Computed values

With hybrid DFT (HSE06), we obtain for hexagonal Ta3N (P-6m2, No. 187) a formation enthalpy of -0.47 eV per atom.
With BEEF-vdW, we obtain for monoclinic Al3CuTi2 (Pm, No. 6) a density of electronic states g(E) within roughly 0.2 eV on either side of the Fermi level of 0.557 states/eV per atom.